Computed values

Q: What does DFT-r2SCAN give for diiron boride (space group Fddd)?
A: The electrons per atom (filled shells, Fe 3d) is 6.7, the band centre from the Fermi level (filled shells, Fe 3d) is -2.94 eV, the electrons per atom (filled shells, B 2p) is 2.8 and the band centre from the Fermi level (filled shells, B 2p) is -5.04 eV.

Q: What does DFT-r2SCAN give for Rh<sub>3</sub>MnTi<sub>2</sub> (space group Cmmm)?
A: The electrons per atom (filled shells, Ti 3d) is 2.7, the band centre from the Fermi level (filled shells, Ti 3d) is -3.00 eV, the electrons per atom (filled shells, Mn 3d) is 5.5, the band centre from the Fermi level (filled shells, Mn 3d) is -3.28 eV, the electrons per atom (filled shells, Rh 4d) is 8.4 and the band centre from the Fermi level (filled shells, Rh 4d) is -3.42 eV.

Q: What does r2SCAN+U give for monoclinic B₄CuHo₂O₁₀ (space group P2₁/c, monoclinic)?
A: The electrons per atom (filled shells, O 2p) is 4.9 and the band centre from the valence band top (filled shells, O 2p) is -3.43 eV.

Q: What does DFT-r2SCAN give for Eu<sub>3</sub>P<sub>6</sub>O<sub>6</sub>N<sub>8</sub> (space group P-3)?
A: The electrons per atom (filled shells, Eu 5d) is 0.7, the band centre from the valence band top (filled shells, Eu 5d) is -6.92 eV, the electrons per atom (filled shells, Eu 4f) is 7.0, the band centre from the valence band top (filled shells, Eu 4f) is -0.25 eV, the electrons per atom (filled shells, P 3p) is 1.1 and the band centre from the valence band top (filled shells, P 3p) is -9.58 eV.

Q: What does DFT-r2SCAN give for RhNb<sub>6</sub>Ta (space group Amm2)?
A: The electrons per atom (filled shells, Ta 5d) is 3.9, the band centre from the Fermi level (filled shells, Ta 5d) is -2.02 eV, the electrons per atom (filled shells, Nb 4d) is 4.2, the band centre from the Fermi level (filled shells, Nb 4d) is -1.88 eV, the electrons per atom (filled shells, Rh 4d) is 8.2 and the band centre from the Fermi level (filled shells, Rh 4d) is -3.17 eV.

Task: estimate the r2SCAN+rVV10 result for Sc3SI4Br3 (space group P3m1).
Answer: electrons per atom (filled shells, Sc 3d) 1.6, electrons per atom (filled shells, S 3p) 4.7, band centre from the valence band top (filled shells, S 3p) -2.12 eV, electrons per atom (filled shells, I 5p) 5.3, band centre from the valence band top (filled shells, I 5p) -1.85 eV and electrons per atom (filled shells, Br 4p) 5.4

Q: What does r2SCAN+rVV10 give for C<sub>6</sub>H<sub>8</sub>BrN (space group Pnma)?
A: The electrons per atom (filled shells, C 2p) is 2.8, the band centre from the valence band top (filled shells, C 2p) is -5.03 eV, the electrons per atom (filled shells, H 1s) is 0.7, the band centre from the valence band top (filled shells, H 1s) is -5.70 eV, the electrons per atom (filled shells, N 2p) is 3.3 and the band centre from the valence band top (filled shells, N 2p) is -6.69 eV.

Q: What does DFT-r2SCAN give for Dy<sub>2</sub>Mo<sub>3</sub>O<sub>10</sub>(SeO<sub>3</sub>)<sub>2</sub>·H<sub>2</sub>O (space group P2<sub>1</sub>/m)?
A: The electrons per atom (filled shells, Dy 5d) is 1.1, the band centre from the valence band top (filled shells, Dy 5d) is -3.85 eV, the electrons per atom (filled shells, Mo 4d) is 3.3, the band centre from the valence band top (filled shells, Mo 4d) is -4.99 eV, the electrons per atom (filled shells, H 1s) is 0.4 and the band centre from the valence band top (filled shells, H 1s) is -7.09 eV.

Task: estimate the DFT-r2SCAN result for GaZnAgF<sub>6</sub> (space group P-31c).
Answer: electrons per atom (filled shells, Ga 4p) 0.5, band centre from the valence band top (filled shells, Ga 4p) -5.66 eV, electrons per atom (filled shells, F 2p) 5.6 and band centre from the valence band top (filled shells, F 2p) -4.40 eV

Task: estimate the DFT-r2SCAN result for AgPd<sub>6</sub>Rh (space group P4/mmm).
Answer: electrons per atom (filled shells, Rh 4d) 8.1, band centre from the Fermi level (filled shells, Rh 4d) -2.51 eV, electrons per atom (filled shells, Pd 4d) 9.3, band centre from the Fermi level (filled shells, Pd 4d) -2.57 eV, electrons per atom (filled shells, Ag 4d) 9.8 and band centre from the Fermi level (filled shells, Ag 4d) -4.22 eV

Task: estimate the DFT-r2SCAN result for SnCu<sub>4</sub>Ca<sub>2</sub>Sb<sub>3</sub> (space group P-4m2).
Answer: electrons per atom (filled shells, Sb 5s) 1.7, band centre from the Fermi level (filled shells, Sb 5s) -9.85 eV, electrons per atom (filled shells, Sb 5p) 4.2 and band centre from the Fermi level (filled shells, Sb 5p) -3.31 eV

Q: What does DFT-r2SCAN give for Ga<sub>3</sub>Pt<sub>4</sub>Ba<sub>2</sub>Ge (space group P-4m2)?
A: The electrons per atom (filled shells, Ba 5p) is 5.9, the band centre from the Fermi level (filled shells, Ba 5p) is -13.19 eV, the electrons per atom (filled shells, Pt 5d) is 9.1, the band centre from the Fermi level (filled shells, Pt 5d) is -3.31 eV, the electrons per atom (filled shells, Ga 4s) is 1.4 and the band centre from the Fermi level (filled shells, Ga 4s) is -6.44 eV.

Q: What does DFT-r2SCAN give for Ni<sub>6</sub>Y<sub>2</sub>B (space group R-3m)?
A: The electrons per atom (filled shells, Y 4d) is 2.4, the band centre from the Fermi level (filled shells, Y 4d) is -3.19 eV, the electrons per atom (filled shells, Ni 3d) is 8.9, the band centre from the Fermi level (filled shells, Ni 3d) is -2.24 eV, the electrons per atom (filled shells, B 2p) is 2.9 and the band centre from the Fermi level (filled shells, B 2p) is -4.36 eV.

Q: What does DFT-r2SCAN give for Al<sub>3</sub>Co<sub>4</sub>Ta (space group I4/mmm)?
A: The electrons per atom (filled shells, Ta 5d) is 4.1, the band centre from the Fermi level (filled shells, Ta 5d) is -3.27 eV, the electrons per atom (filled shells, Co 3d) is 8.0, the band centre from the Fermi level (filled shells, Co 3d) is -2.02 eV, the electrons per atom (filled shells, Al 3p) is 2.4 and the band centre from the Fermi level (filled shells, Al 3p) is -4.00 eV.

Q: What does r2SCAN+U give for PuAgKBr<sub>6</sub> (space group P-31c)?
A: The electrons per atom (filled shells, K 3p) is 6.0, the band centre from the valence band top (filled shells, K 3p) is -12.65 eV, the electrons per atom (filled shells, Ag 4d) is 9.9, the band centre from the valence band top (filled shells, Ag 4d) is -1.87 eV, the electrons per atom (filled shells, Pu 6d) is 2.2 and the electrons per atom (filled shells, Pu 5f) is 4.9.

Task: estimate the DFT-r2SCAN result for PdY<sub>2</sub>La (space group Cmcm).
Answer: electrons per atom (filled shells, La 5d) 2.4, band centre from the Fermi level (filled shells, La 5d) -1.22 eV, electrons per atom (filled shells, La 4f) 0.1, band centre from the Fermi level (filled shells, La 4f) -1.23 eV, electrons per atom (filled shells, Y 4d) 1.9 and band centre from the Fermi level (filled shells, Y 4d) -1.31 eV